First-principles data

Compound  System  Method  Calculated smallest direct gap [eV]
zircon-type VBiO4  uniaxial strain ε = +3% along [001]  r2SCAN50  6.599